clean C54-TiSi2(001), adsorbed atomic N, adsorbed at a surface density of 0.64 × 10¹⁴ per cm² by r2SCAN on r2SCAN+rVV10 geometries (remark: the thin slab distorts; the surface is metastable, as it has a lower form) -> adsorbate-modified work function 3.84 eV
bare Rh(111), adsorbed product of the step N2H4 → NHNH2* + H* (N2H4 dissociates at a bond to H), coverage 1.01 per nm² by r2SCAN on r2SCAN+rVV10 geometries (remark: the product may have lower forms) -> adsorbate-modified work function 4.07 eV
fully oxygen-covered TiN(111), with the O adatoms extending the N sublattice and a third of them carrying H, intact adsorbed NO, adsorbed at a surface density of 1.08 × 10¹⁴ per cm² by r2SCAN on r2SCAN+rVV10 geometries (remark: an idealized termination; a bond of the surface opens) -> adsorbate-modified work function 4.03 eV
pristine Cu(111), intact adsorbed O2, adsorbed at a surface density of 1.14 × 10¹⁴ per cm² by r2SCAN on r2SCAN+rVV10 geometries -> adsorbate-modified work function 5.27 eV